Simulation summary

| crystal | symmetry | case | method | remark | result |
|---|---|---|---|---|---|
| Pd2AuZn | - | (110) film, about 9 Å thick | HSE06 | - | density of states N(E) averaged over approximately EF ± 0.2 eV 0.185 states/eV per atom |
| BaNi2Si | - | (100)-oriented film, thickness of about 10 Å, with substitution of the outermost Ba by Sr | HISS+SOC | - | density of states N(E) averaged over approximately EF ± 0.2 eV 0.309 states/eV per atom |
| MgY4In3 | - | (100)-oriented film, ~10 Å thick ({110} of the parent cubic lattice), outermost In replaced by Hg | PBEsol | - | density of states N(E) averaged over approximately EF ± 0.2 eV 0.948 states/eV per atom |
| Zr2GaC | #160 | - | r2SCAN | - | density of states N(E) averaged over approximately EF ± 0.2 eV 0.317 states/eV per atom; average vF 4.984 10⁵ m/s |
| BaCd2 | #74 | (110) surface plane, thickness t = 8.8 Å | r2SCAN | - | density of states N(E) averaged over approximately EF ± 0.2 eV 0.843 states/eV per atom |
| Ti6ZnAs2 | P-62m | (10-10) surface, 5.9 Å film | r2SCAN | - | density of states N(E) averaged over approximately EF ± 0.2 eV 1.849 states/eV per atom |
| AgCu6 | #71 | - | LDA | - | density of states N(E) averaged over approximately EF ± 0.2 eV 0.269 states/eV per atom |
| LaAu2In | #194 | - | PBEsol | - | density of states N(E) averaged over approximately EF ± 0.2 eV 0.601 states/eV per atom; polycrystalline shear modulus in the Voigt-Reuss-Hill approximation 30.69 GPa; E_VRH 82.93 GPa; C11 135.3 GPa; C12 78.73 GPa; C13 66.49 GPa |
| Cu5In | #65 | (100) surface plane, thickness t = 7.6 Å | EV93 | doubtful | density of states N(E) averaged over approximately EF ± 0.2 eV 0.343 states/eV per atom |
| HfZrCu3 | #63 | (001) surface plane, thickness t = 8.4 Å | optB88-vdW | - | density of states N(E) averaged over approximately EF ± 0.2 eV 0.921 states/eV per atom |
| CoSe2 | #12 | - | HSE03 | - | density of states N(E) averaged over approximately EF ± 0.2 eV 0.212 states/eV per atom |
| NbSn2 | #139 | (001) surface plane, thickness t = 13.9 Å | HSE06 | - | density of states N(E) averaged over approximately EF ± 0.2 eV 0.396 states/eV per atom |
| Sc7Co2Se2 | #44 | (010) surface plane, thickness t = 20.7 Å | optPBE-vdW | - | density of states N(E) averaged over approximately EF ± 0.2 eV 0.962 states/eV per atom |
| Mn3Ga2Al2 | - | (100)-oriented film, approximately 8 Å thick, indexed in the unit cell of the ordered structure | vdW-DF-cx | - | density of states N(E) averaged over approximately EF ± 0.2 eV 0.660 states/eV per atom; spin polarization P close to the Fermi level -0.22 %; largest on-site spin moment 3.008 Bohr magnetons |
| Cu2GeS2Se | #44 | - | LDA | - | density of states N(E) averaged over approximately EF ± 0.2 eV 0.056 states/eV per atom |
| Fe7Co2 | P-3m1 | (0001) surface, 7.3 Å film | PBEsol | - | density of states N(E) averaged over approximately EF ± 0.2 eV 1.097 states/eV per atom; spin polarization P close to the Fermi level -37.21 %; largest on-site spin moment 2.814 Bohr magnetons |
| Mn2AsSb | P-6m2 | (11-20) surface, 7.5 Å film | PBEsol | - | density of states N(E) averaged over approximately EF ± 0.2 eV 0.616 states/eV per atom; spin polarization P close to the Fermi level -7.82 %; largest on-site spin moment 3.171 Bohr magnetons |
| TiNb | I4/mmm | - | PBEsol | - | density of states N(E) averaged over approximately EF ± 0.2 eV 1.778 states/eV per atom |
| Nb2TiSe6 | C2/m | sheet, 2 layers | r2SCAN+D3(BJ) | - | density of states N(E) averaged over approximately EF ± 0.2 eV 0.564 states/eV per atom |
| ScZr2Fe | - | (001)-oriented film, approximately 8 Å thick, indexed in the unit cell of the ordered structure | PBEsol | - | density of states N(E) averaged over approximately EF ± 0.2 eV 1.409 states/eV per atom |
| Au6AgIn2 | P42/mnm | (100) surface, 8.9 Å film | PBEsol | - | density of states N(E) averaged over approximately EF ± 0.2 eV 0.350 states/eV per atom |
| TiTaAl | #194 | - | HSE06 | - | density of states N(E) averaged over approximately EF ± 0.2 eV 0.215 states/eV per atom |
| TiCr3Te8 | R-3m | sheet, 1 layer | TM | - | density of states N(E) averaged over approximately EF ± 0.2 eV 0.401 states/eV per atom; spin polarization P close to the Fermi level 46.69 %; largest on-site spin moment 2.818 Bohr magnetons |
| FeCoNi3 | #63 | - | PBEsol | - | density of states N(E) averaged over approximately EF ± 0.2 eV 0.938 states/eV per atom; spin polarization P close to the Fermi level -65.66 %; polycrystalline shear modulus in the Voigt-Reuss-Hill approximation 113.5 GPa; E_VRH 292.2 GPa; largest on-site spin moment 2.713 Bohr magnetons; ν_VRH 0.288 |
| ordered Hf0.5Zr0.5NbN2 | #156 | - | HSE06 | - | density of states N(E) averaged over approximately EF ± 0.2 eV 0.158 states/eV per atom |
| MnFe4Al3 | #123 | (110) surface plane, thickness t = 7.9 Å | HSE06 | - | density of states N(E) averaged over approximately EF ± 0.2 eV 0.247 states/eV per atom; spin polarization P close to the Fermi level 3.88 %; largest on-site spin moment 3.621 Bohr magnetons |
| Pt4AgZn5 | #123 | - | HSE06 | - | density of states N(E) averaged over approximately EF ± 0.2 eV 0.187 states/eV per atom |
| ZrCo2Ni4 | #139 | (101) surface plane, thickness t = 7.3 Å | BEEF-vdW | - | density of states N(E) averaged over approximately EF ± 0.2 eV 1.269 states/eV per atom; spin polarization P close to the Fermi level -59.77 %; largest on-site spin moment 1.698 Bohr magnetons |
| Au3Sn2Bi | #11 | (100) surface plane, thickness t = 14.4 Å | r2SCAN+SOC | doubtful | density of states N(E) averaged over approximately EF ± 0.2 eV 0.395 states/eV per atom |
| Ir2Si | #62 | (100) surface plane, thickness t = 13.1 Å | r2SCAN | - | density of states N(E) averaged over approximately EF ± 0.2 eV 0.553 states/eV per atom |
| ZrGa2Al3 | - | (001)-oriented film, approximately 12 Å thick, indexed in the unit cell of the ordered structure | N12 | - | density of states N(E) averaged over approximately EF ± 0.2 eV 0.354 states/eV per atom |
| Ca2Pd6Sb | #12 | (100) surface plane, thickness t = 4.7 Å | HSE06 | doubtful | density of states N(E) averaged over approximately EF ± 0.2 eV 0.263 states/eV per atom |